At the HSE06 level, W3O4Cl8 (P2) shows a calculated Eg of 0.00 eV.
According to r2SCAN, Sr3Pd2O7 (I4/mmm) has a calculated Eg of 0.00 eV.